Within LAK on r²SCAN geometries, an O atom (bonded to 1 In and 3 Zn; 3.36 Å from the defect) at an O vacancy (charge 0; the missing O was bonded to 2 In and 2 Zn; nearest metals In at 1.5 Å, Zn at 2.0 Å, In at 2.5 Å, Zn at 2.5 Å and Zn at 3.3 Å) in amorphous indium-zinc oxide (1:5 In:Zn) (remark: such values missed their lab check; a learned potential made the glass; includes a lasting rearrangement of the glass) is found to have a C_Q(¹⁷O) of -1.63 MHz.

The reaction O-H* + Ta(NtBu)(NEt2)3 → O-Ta(NtBu)(NEt2)2* + HNEt2 (first ligand exchange) on amorphous HfO2 with a surface OH concentration of 6.7 per nm² (1.19 nm² cell) was studied in HSE06-D3(BJ)//r²SCAN+rVV10 (remark: r2SCAN+rVV10 missed its lab check on barriers; a barrierless path may exist; one patch of a glass that a learned potential made; other bonds change too), where its overall energy barrier including desorption (largest rise from any state to a later one) equals 0.64 eV.

Within r²SCAN molecular dynamics, one impact of a neutral 25 eV H atom on clean Ru(0001) surface (incident along the normal, on a line that passes 0.77 Å from Ru at the top and 1.30 Å from Ru 2.0 Å below the top, slab at 0 K, depths below the host's highest atom, negative above it) (remark: one trajectory, not a mean; leaves out the loss to the electrons, which may be larger) is found to have a kinetic energy of the projectile at t = 5.7 fs of 25.61 eV, a kinetic energy of the projectile at t = 6.6 fs of 24.16 eV, a kinetic energy of the projectile at t = 7.7 fs of 6.40 eV, a kinetic energy of the projectile at t = 7.8 fs of 7.92 eV, a kinetic energy of the projectile at t = 9.8 fs of 22.30 eV and a kinetic energy of the projectile at t = 11.7 fs of 26.48 eV.

a Ga vacancy with added 3 H near the interface of Al2SiO5 on GaN(0001) (3.5 Å into the GaN from interface 1, the Ga face, (0001), of GaN against Al2SiO5) was studied in HSE06 (remark: one site in one model; not checked against measurements), where its total binding energy with respect to 3 isolated H atoms (positive = stable), with the charge state held at 0 equals 14.32 eV and its binding energy vs. 3 free H atoms (bound if > 0), Fermi energy at the conduction-band minimum of GaN equals 10.50 eV.